compound, system, theory, remark, result
"Si(100)-(2×1) with two F atoms per dimer, one at each end", "surface F atom (bonded to Si; level with the adsorbate-free surface's top heavy atom) beside reacted GaMe3 (split into C2H6Ga (on Si) and CH3 (on Si)), adsorbed at a surface density of 0.85 × 10¹⁴ per cm²", HSE06 ΔSCF on r2SCAN+rVV10 geometries, "its lab check passed, but had no case like this; other products may be lower", "F 1s BE (vs. E_vac of the adsorbate-free surface, one-point calibration to experiment) 692.88 eV"
"bare Ge(100), with buckled dimers (p(2×2))", "F atom (in F2N; bonded to N; one of 2 alike) of reacted NF3 (split into F2N (on Ge) and F (on Ge)), coverage 0.78 per nm²", PBEsol ΔSCF on r2SCAN+rVV10 geometries, "other products may be lower; less sure, as electrons probably drifted into a level that the hole pulls down", "F 1s BE (vs. E_vac of the adsorbate-free surface, one-point calibration to experiment) 690.31 eV"
fluorinated α-Al₂O₃(0001) (15.3 bridging F/nm²), "surface F atom (bonded to Si of the adsorbate; 2.2 Å above the adsorbate-free surface's top heavy atom) beside reacted SiH2 (turned into FH2Si (with F from the slab, on Al)), adsorbed at a surface density of 0.73 × 10¹⁴ per cm²", r2SCAN ΔSCF on r2SCAN+rVV10 geometries, "its lab check passed, but had no case like this; other products may be lower", "F 1s BE (vs. E_vac of the adsorbate-free surface, one-point calibration to experiment) 691.31 eV"
"dehydrated a-SiO₂ surface carrying free OH groups (1.4 per nm²) alongside strained, exposed Si atoms", "F atom (bonded to Hf; one of 3 alike) of intact adsorbed HfF4, adsorbed at a surface density of 0.69 × 10¹⁴ per cm²", HSE06 ΔSCF on r2SCAN+rVV10 geometries, "its lab check passed, but had no case like this; one small patch, and a learned potential made the glass; the surface is metastable, as it has a lower form; partly dissociated, with a bond stretched by over 18%; at best metastable, as a reacted form is lower", "F 1s BE (vs. E_vac of the adsorbate-free surface, one-point calibration to experiment) 690.87 eV"
Ru(0001) (clean surface), "F atom (bonded to 3 Ru of the surface) of reacted SF4 (split into F3S (on Ru) and F (on Ru)), adsorbed at a surface density of 0.99 × 10¹⁴ per cm²", PBEsol ΔSCF on r2SCAN+rVV10 geometries, "its lab check passed, but had no case like this; other products may be lower", fluorine 1s electron binding energy below the Fermi level after calibration against a single experimental peak 683.25 eV
clean AlN(10-10) slab, "F atom (bonded to W; F-W 1.82 Å; one of 2 alike) of intact adsorbed WF6, adsorbed at a surface density of 1.08 × 10¹⁴ per cm²", HSE06 ΔSCF on r2SCAN+rVV10 geometries, "its lab check passed, but had no case like this; partly dissociated, with a bond stretched by over 18%; at best metastable, as a reacted form is lower; less sure, as electrons probably drifted into a level that the hole pulls down", "F 1s BE (vs. E_vac of the adsorbate-free surface, one-point calibration to experiment) 691.07 eV"
"bare, distorted (100) surface of cubic TaN", "F atom (bonded to Ta of the surface) of reacted HF (split into F (on Ta) and H (on Ta)), adsorbed at a surface density of 0.65 × 10¹⁴ per cm²", RPBE ΔSCF on r2SCAN+rVV10 geometries, "its lab check passed, but had no case like this; the thin slab distorts; the surface is metastable, as it has a lower form; the slab is probably too thin, so it may be 0.4 eV off; other products may be lower", fluorine 1s electron binding energy below the Fermi level after calibration against a single experimental peak 684.26 eV
bare monoclinic HfO2(-111), "F atom (in F5W; bonded to W, and to Hf of the surface; one of 2 alike) of reacted WF6 (split into F5W (on Hf and O) and F (on Hf)), coverage 0.76 per nm²", r2SCAN ΔSCF on r2SCAN+rVV10 geometries, "its lab check passed, but had no case like this; other products may be lower", "F 1s BE (vs. E_vac of the adsorbate-free surface, one-point calibration to experiment) 689.62 eV"
(110) surface of molybdenum with a 2×1 superstructure of oxygen in threefold hollows at half-monolayer coverage, "F atom (in F4Mo; bonded to Mo; one of 3 alike) of reacted MoF6 (split into F4Mo (on Mo and O) and 2 × F (on Mo)), adsorbed at a surface density of 0.89 × 10¹⁴ per cm²", r2SCAN ΔSCF on r2SCAN+rVV10 geometries, "its lab check passed, but had no case like this; other products may be lower", fluorine 1s electron binding energy below the Fermi level after calibration against a single experimental peak 683.71 eV
Rh(111) (clean surface), "F atom (in F5Mo; bonded to Mo) of the adsorbed product of the step MoF6 → MoF5* + F*, adsorbed at a surface density of 1.01 × 10¹⁴ per cm²", RPBE ΔSCF on r2SCAN+rVV10 geometries, "its lab check passed, but had no case like this; the product may have lower forms", fluorine 1s electron binding energy below the Fermi level after calibration against a single experimental peak 683.91 eV
bare C54-TiSi2(001), "F atom (bonded to Mo, and to Ti of the surface; one of 3 alike) of intact adsorbed MoF6, coverage 0.64 per nm²", RPBE ΔSCF on r2SCAN+rVV10 geometries, "its lab check passed, but had no case like this; the thin slab distorts; the surface is metastable, as it has a lower form; partly dissociated, with a bond stretched by over 18%; at best metastable, as a reacted form is lower; a bond of the surface opens", fluorine 1s electron binding energy below the Fermi level after calibration against a single experimental peak 684.15 eV
"Si₃N₄(0001) (β phase, NH₂: 6.0 nm⁻², NH: 6.0 nm⁻²)", "F atom (bonded to B; one of 3 alike) of intact adsorbed BF3, adsorbed at a surface density of 0.67 × 10¹⁴ per cm²", r2SCAN ΔSCF on r2SCAN+rVV10 geometries, "its lab check passed, but had no case like this", "F 1s BE (vs. E_vac of the adsorbate-free surface, one-point calibration to experiment) 689.77 eV"
Ir(111) (clean surface), "F atom (bonded to Ir of the surface) of the adsorbed product of the step MoF6 → MoF5* + F*, adsorbed at a surface density of 0.98 × 10¹⁴ per cm²", RPBE ΔSCF on r2SCAN+rVV10 geometries, "its lab check passed, but had no case like this; the product may have lower forms", fluorine 1s electron binding energy below the Fermi level after calibration against a single experimental peak 681.83 eV
amorphous Al₂O₃ on an amorphous InGaZnO₄ substrate, added F atom (bonded to 2 Al at 1.89 to 1.90 Å and 1 In at 2.40 Å; 0.7 Å into the amorphous Al2O3 from the interface) at an O vacancy with added 2 F (charge 0; 0.5 Å into the amorphous Al2O3 from the interface) in a stack, HSE06 ΔSCF, atoms' shifts narrowly missed their lab check; one small model of the interface; includes a wider rearrangement of the stack; atoms move off their sites, "F 1s peak position (binding energy, amorphous InGaZnO₄ VBM at zero, calibrated to one experimental peak) 683.35 eV"
amorphous InGaZnO4 with 6.9 OH per nm², "F atom (bonded to Ga of the surface; accepting an H bond from O) of reacted F2 (split into F (on Ga and Zn) and F (on Ga)), coverage 0.86 per nm²", HSE06 ΔSCF on r2SCAN+rVV10 geometries, "its lab check passed, but had no case like this; one small patch, and a learned potential made the glass; the surface is metastable, as it has a lower form; other products may be lower", "F 1s BE (vs. E_vac of the adsorbate-free surface, one-point calibration to experiment) 688.81 eV"